First-principles data

Compound, Symmetry, Functional, Result
Ag₂AlSc₃, P4/mmm, r²SCAN, avg. Bader charge (Sc) 1.47 e; avg. Bader charge (Ag) -1.53 e; avg. Bader charge (Al) -1.35 e
AuBaSb, P6₃/mmc, r²SCAN+rVV10, ε2^inter(3 eV) 8.1; ε2^inter(5 eV) 7.0
SrCa(OH)2Cl2, P3m1, r²SCAN+SOC, r²SCAN energy gap with spin-orbit interaction 5.85 eV
Ti3PdC, Cmcm, r²SCAN, real part of the dielectric constant at a wavelength of 633 nm -3.4; imaginary part of the dielectric function at 633 nm 20
HfMg₁₄Sb, Amm2, r²SCAN, DOS at EF 0.46 per eV per atom
CuGa₆La, P4/mmm, r²SCAN, Ga 4s orbital occupancy per atom 1.0; occupied Ga 4s band center relative to the Fermi level -6.95 eV; Ga 4p orbital occupancy per atom 2.1; occupied Ga 4p band center relative to the Fermi level -3.81 eV
NaO₈PuS₂, I4̄, r²SCAN, hole effective density of states (Nv) at 300 K 1.2e+21 per cm³; splitting between the top valence band and the next same-spin band 0.18 eV; separation of the valence-band edges of the two spin channels 2.37 eV
TaTi₅, Cm, r²SCAN, DOS at EF 1.02 per eV per atom